PET-MAD-S 1.6 (machine-learned potential) run on HgZnS2 (space group Pmn2_1) finished: volume = 22.6 Å³ per atom
r2SCAN run on HfSe2, two-dimensional (2D) nanosheet finished: electron affinity = 4.96 eV
PET-OMat-S (machine-learned potential) run on Al2AsSb (space group R3m) finished: volume = 26.8 Å³ per atom
GLLB-SC run on wurtzite GaN (space group P6_3mc) finished: hole mass (harmonic mean over directions) = 0.400 m_e [experiment: hole mass = 0.8 m_e (wurtzite)]
PBEsol run on GaVScAs (space group Pmn2_1) finished: density = 6.195 g/cm³, mean distance to the nearest neighbour = 2.557 Å, lattice constant a = 3.722 Å, lattice constant b = 6.712 Å, lattice constant c = 5.161 Å, mean distance from Ga to its 10 nearest neighbours = 2.719 Å
PBE run on NiPdCoMn (space group Pmmm) finished: net magnetic moment = 1.43 μB per atom
PBEsol run on CdMgCs2Br6 (space group P-3m1), superlattice period 1 + 1 finished: density = 4.459 g/cm³, mean distance to the nearest neighbour = 2.909 Å, lattice constant a = 7.586 Å, lattice constant c = 6.590 Å, mean distance from Cd to its 6 nearest neighbours = 2.752 Å, mean distance from Mg to its 6 nearest neighbours = 2.679 Å
PBE run on GaAlAsP (space group Pmm2), superlattice period 4 + 4 finished: hole mass (harmonic mean over directions) = 0.242 m_e
PBEsol run on NiFeBeSi (space group F-43m) finished: formation energy = -0.56 eV per atom
PBEsol run on Hg4TeSSe2 (space group P3m1), 2 + 2 superlattice finished: formation energy = -0.15 eV per atom
r2SCAN run on AlCuCoAs (space group Pmn2_1) (remark: doubtful: it includes the strain energy of another functional's geometry) finished: formation energy = -0.13 eV per atom
PBE+D3(BJ) run on Sn2ZrHfS6Se2 (space group P3m1), superlattice period 2 + 2 finished: density = 5.166 g/cm³, mean distance to the nearest neighbour = 2.586 Å, lattice constant a = 3.673 Å, lattice constant c = 47.18 Å, mean distance from Zr to its 6 nearest neighbours = 2.618 Å, mean distance from Hf to its 6 nearest neighbours = 2.604 Å